DFT (PBEsol) predicts that PdPt₃S₃Te [Pm, no. 6] has an a of 6.278 Å, a unit cell dimension b of 3.590 Å, a cell length c of 7.147 Å and a lattice parameter β (conventional cell) of 90.51 deg.
DFT (PBEsol) predicts that In3Al4P3As4 [R3m] has an a of 4.083 Å and a cell length c of 69.60 Å.
r2SCAN meta-GGA gives Al₄PAs₂Sb [Pmm2, no. 25] an a of 4.065 Å, a unit cell dimension b of 8.151 Å and a cell length c of 5.729 Å.
rVV10 gives a Bi substitutional on S (Bi_S) (site 1 of 4) in W₃MoS₈ [P6̄m2, no. 187] (1/24 substitution) an a of 3.220 Å, a cell length c of 25.45 Å, an avg. dopant–NN distance (3 neighbors) of 2.942 Å and a volume change per atom of 2.421 %.
DFT (PBEsol) predicts that SiO2 [Ima2] has an a of 9.882 Å, a unit cell dimension b of 8.568 Å and a cell length c of 5.122 Å.
DFT (PBE) predicts that CdZnSn₂O₆ [R3, no. 146] has an a of 5.478 Å, a cell length c of 14.70 Å, a mass per unit volume of 6.666 g cm⁻³, an average nearest-neighbor distance ⟨dNN⟩ of 2.088 Å and an average distance from Zn to its 3 nearest neighbors of 2.075 Å.
DFT (PBE) predicts that N substituting for O in MgZnO2 [R-3m] (1 in 14) has an a of 3.049 Å, a cell length c of 14.81 Å, an avg. dopant–NN distance (6 neighbors) of 2.136 Å and a volume change per atom of 0.497 %.
DFT (PBE) predicts that BaZrFe4P4 [C2/m] has an a of 10.66 Å, a unit cell dimension b of 3.847 Å, a cell length c of 7.785 Å, a mass per unit volume of 6.411 g cm⁻³, an average nearest-neighbor distance ⟨dNN⟩ of 2.348 Å and a lattice parameter β (conventional cell) of 110.9 deg.